Calculations on an In atom (bonded to 5 O at 2.09 to 2.20 Å) in reduced-density amorphous InGaZnO4 (ρ = 5.53 g cm⁻³) (no defects, quench #7) with LAK on r2SCAN geometries (remark: such values missed their lab check, which had only other elements; a learned potential made the glass) yield a nuclear quadrupole interaction constant C_Q(¹¹⁵In) of 289 MHz.